crystal	system	method	remark	result
the reaction SiC* → C* + Si* on Rh(211)	-	r2SCAN+rVV10//rev-vdW-DF2	not checked against measurements; the slab's lower magnetic state isn't used	ΔE_rxn (species adsorbed separately) -1.10 eV
Ru (0001), bare	reaction SiMe2(NMe2)2 → SiMe2(NMe2)* + NMe2* (SiMe2(NMe2)2 = bis(dimethylamino)dimethylsilane), surface cell area 1.01 nm²	rev-vdW-DF2//r2SCAN+rVV10	not checked against measurements	E(adsorbed products) − E(separated reactants) -1.92 eV
dissociation step *Al(CH₂CHCH₂)(CH₃)₂ → *Al(CH₃)₂ + *CH₂CHCH₂ on the (110) facet of NiAl terminated by both Al and Ni	-	optB88-vdW//rev-vdW-DF2	this method puts whole depositions too far uphill	ΔE_rxn (species adsorbed separately) -0.15 eV
bond scission of adsorbed CH₃CHOH that gives CH₃CHO* and H* on tungsten (110)	-	optB88-vdW//rev-vdW-DF2	not checked against measurements	ΔE_rxn (species adsorbed separately) -1.25 eV
hydrogenated amorphous silicon, with 10% H (modelled as H12Si108)	reaction Si-H + HF → Si-F + H2 of one molecule with one Si-H bond, lowest found in a search over such bonds	r2SCAN+rVV10	this method missed its lab check on reaction energies; a learned potential made the glass; some cells of the glass have a lower form	energy change on reaction (starting from the free gas and the empty glass, by-product lost to the gas phase, negative if energetically favoured) -1.16 eV
the reaction H2O2* → 2 OH* on Ir(111)	-	RPBE//rev-vdW-DF2	not checked against measurements	ΔE_rxn (species adsorbed separately) -2.07 eV
bare Cu(111)	reaction IMe → C5H7N2* + H* (by C-H scission; IMe = 1,3-dimethylimidazol-2-ylidene), 0.88 nm² cell	RPBE//r2SCAN+rVV10	not checked against measurements	E(adsorbed products) − E(separated reactants) 0.25 eV
amorphous HfO₂ film surface with an areal OH density of 6.7/nm²	reaction [I]* + HfCp(NMe2)3 → NMe2* + [I]Hf(C5H5)(NMe2)2 (HfCp(NMe2)3 = (cyclopentadienyl)tris(dimethylamido)hafnium) at a full inhibitor layer of iodoethane (bound by EtI → C2H5* + I*; 1.7 per nm²), less one molecule per cell,, surface cell area 1.19 nm²	r2SCAN+rVV10	not checked against measurements; one patch of a glass that a learned potential made; other bonds change too	ΔE_rxn (separated reactants → separated products) -0.64 eV
amorphous SiO2 with 4.1 OH per nm²	reaction O-H* + Ru(PhEt)(Et-chd) → O-Ru(PhEt)(Et-chd·H)* (Ru(PhEt)(Et-chd) = (1-ethyl-1,4-cyclohexadiene)(ethylbenzene)ruthenium) at a full inhibitor layer of butylphosphonic acid (bound by BuPO3H2 + OH* → PC4H10O3* + H2O; 3.4 per nm²), less one molecule per cell,, 1.45 nm² cell	optB88-vdW//r2SCAN+rVV10	not checked against measurements; a spectator ligand has slipped on or left its metal; one patch of a glass that a learned potential made; the slab has a lower form	E(adsorbed products) − E(separated reactants) 0.26 eV
bond scission of adsorbed CH₃OH that gives CH₂OH* and H* on platinum (111)	-	RPBE//rev-vdW-DF2	not checked against measurements	ΔE_rxn (species adsorbed separately) -0.14 eV
SiCl₂SiCl₃ dissociation into SiCl₃ and SiCl₂ on the Si-terminated (011) surface of PtSi (lattice axes b < a < c)	-	rev-vdW-DF2	not checked against measurements	ΔE_rxn (species adsorbed separately) -0.57 eV
elementary step *Al(CH₃)₃ + *MoOCl₃ → *Al(CH₃)₃Cl + *MoOCl₂ on the Mo(110) surface	-	rev-vdW-DF2	this method puts whole depositions too far uphill; a pose with a barely broken bond is lower	ΔE_rxn (species adsorbed separately) 0.84 eV
otherwise H-passivated Si(001)-2×1 surface	reaction Cl* + H* → HCl(g) (recombinative desorption) with one atom from each of two neighbouring top atoms that aren't dimerised (SiH-Cl and SiH-H), 2.36 nm² supercell	ωB97M-V//r2SCAN+rVV10 with a CCSD(T) cluster correction	not checked against measurements	reaction energy to the separated products 0.94 eV; reaction energy, final state = products on the surface before desorption 0.79 eV; E_des (product) 0.14 eV
amorphous Si₃N₄ with 4.3 NH₂ and 4.3 NH per 100 Å² of surface	reaction [C4H10N]H* + Ru(EtCp)2 → [C4H10N]Ru(EtCp)* + EtCpH (Ru(EtCp)2 = bis(ethylcyclopentadienyl)ruthenium) at a full inhibitor layer of butylamine (bound by BuNH2 → C4H11N*; 1.7 per nm²), surface cell area 1.16 nm²	optB88-vdW//r2SCAN+rVV10	not checked against measurements; a spectator ligand has slipped on or left its metal; its edge-sharing tetrahedra may be unusually reactive; one patch of a glass that a learned potential made; other bonds change too; the slab has a lower form	E(adsorbed products) − E(separated reactants) 1.59 eV
Si(001)-(2×1):H with non-rebonded SB steps	reaction H* + H* → H2(g) (recombinative desorption) at two neighbouring atoms of a step's edge (Si-H and Ge-H), 4.73 nm² supercell	rev-vdW-DF2//r2SCAN+rVV10	not checked against measurements; a state with two lone dangling bonds may have a lower, spin-polarized form	reaction energy, final state = products on the surface before desorption 1.86 eV
H loss from adsorbed C₂H₆ to give C₂H₅* and H* on β-Mo₂N(001) with Mo/N termination	-	RPBE//rev-vdW-DF2	not checked against measurements	ΔE_rxn (species adsorbed separately) 0.23 eV
dissociation step *Al(C₂H₅)₃ → *Al(C₂H₅)₂ + *C₂H₅ on the (111) facet of Al₃Sc terminated by both Al and Sc	-	RPBE//rev-vdW-DF2	this method puts whole depositions too far uphill	ΔE_rxn (species adsorbed separately) -0.36 eV
the reaction Si(CH3)(OCH(CH2N(CH3)2)(CH3))* → dmap* + SiCH3* on Ni(111)	dmap: 1-dimethylamino-2-propoxide	RPBE//rev-vdW-DF2	not checked against measurements	ΔE_rxn (species adsorbed separately) 0.15 eV
cyclo[CH(SiI)CHCHCHCH]* → (Cp)* + SiI* on RhSi(011) (Si termination, structure type MnP, b < a < c)	-	r2SCAN+rVV10//rev-vdW-DF2	not checked against measurements	ΔE_rxn (species adsorbed separately) 0.73 eV
amorphous Ta₂O₅ film surface with an areal OH density of 4.7/nm²	reaction [C4H9O3P]H* + Hf(NMe2)4 → [C4H9O3P]Hf(NMe2)3* + HNMe2 (Hf(NMe2)4 = tetrakis(dimethylamido)hafnium) at a full inhibitor layer of butylphosphonic acid (bound by BuPO3H2 + OH* → PC4H10O3* + H2O; 4.7 per nm²), surface cell area 1.27 nm²	r2SCAN+rVV10	not checked against measurements; one patch of a glass that a learned potential made; the separated products may be too high; the slab has a lower form	ΔE_rxn (separated reactants → separated products) 0.06 eV
AlH₃F* → AlH₂F* + H* on the Al-terminated RuAl(100) surface	-	r2SCAN+rVV10//rev-vdW-DF2	this method puts whole depositions too far uphill	ΔE_rxn (species adsorbed separately) 0.79 eV
hydroxylated m-ZrO₂(1̄11) with 4.5 × 10¹⁴ bridging OH/cm²	reaction O-[C3H9Si]* + MoCl5 → O-MoCl4* + [C3H9Si]Cl at a full inhibitor layer of (dimethylamino)trimethylsilane (bound by SiMe3(NMe2) + H* → SiC3H9* + C2H7N; 3.0 per nm²), surface cell area 1.33 nm²	optB88-vdW//r2SCAN+rVV10	not checked against measurements; a surface atom is drawn up, over an unknown barrier; other bonds change too	E(adsorbed products) − E(separated reactants) -1.49 eV; ΔE_rxn (separated reactants → separated products) -1.08 eV
loss of one I atom from adsorbed SiHI₂ to the surface, forming SiHI* and I*, on Si-terminated WSi₂(112) in the tetragonal phase	-	optB88-vdW//rev-vdW-DF2	not checked against measurements	ΔE_rxn (species adsorbed separately) -0.47 eV
amorphous Al₂O₃ film surface with an areal OH density of 7.2/nm²	reaction WF6 → WF5* + F* at a full inhibitor layer of acetic acid (bound by AcOH + OH* → C2H3O2* + H2O; 5.4 per nm²), less one molecule per cell,, surface cell area 1.11 nm²	HSE06-D3(BJ)//r2SCAN+rVV10	not checked against measurements; a product has no bond to the surface, and might desorb; a surface atom is drawn up, over an unknown barrier; one patch of a glass that a learned potential made; the reference layer relaxed to a lower form; the slab has a lower form	E(adsorbed products) − E(separated reactants) -0.21 eV